Calculated properties

r²SCAN on HSE06 geometries gives substitutional Rh on the Hf site in monoclinic HfO2 (charge +1, spin 1, about C1 symmetry, nucleus: O with 1 Rh at 2.14 Å and 3 Hf at 2.17 to 2.37 Å, 2.14 Å from the atom with the most spin) (remark: in a test radical the isotropic part was over 25% off the all-electron value) a ¹⁷O hyperfine coupling (Axx + Ayy + Azz)/3 of -3.74 MHz and an A_dip(¹⁷O) (A∥ = A_iso + 2A_dip) of -3.68 MHz. hybrid DFT (HSE06) gives C on Al's site next to La on Al's site in alpha-Al2O3 (R-3c) (charge 0, spin 1/2, about C1 symmetry, nucleus: O with 1 C at 1.34 Å, 2 Al at 1.90 to 2.10 Å and 1 La at 2.19 Å, 1.34 Å from the atom with the most spin) a ¹⁷O hyperfine coupling (Axx + Ayy + Azz)/3 of -37.0 MHz, an A_dip(¹⁷O) (A∥ = A_iso + 2A_dip) of -13.6 MHz, an eQV_zz/h at the ¹⁷O nucleus of -8.44 MHz, a η of 0.24, a net unpaired spin inside the atomic Voronoi polyhedron of 0.070 electrons and a PAW-sphere s spin population of the atom of 0.004 electrons. DD-PBE0 on HSE06 geometries gives substitutional La on the Zr site next to substitutional Nb on the Zr site in monoclinic O2Zr (P2_1/c) (charge -1, spin 1/2, about C1 symmetry, nucleus: O with 1 Nb at 1.98 Å, 1 Zr at 2.01 Å and 1 La at 2.27 Å, 1.98 Å from the atom with the most spin) a ¹⁷O hyperfine coupling (Axx + Ayy + Azz)/3 of 2.05 MHz, an A_dip(¹⁷O) (A∥ = A_iso + 2A_dip) of -1.80 MHz, an eQV_zz/h at the ¹⁷O nucleus of 2.15 MHz and a net unpaired spin inside the atomic Voronoi polyhedron of 0.011 electrons.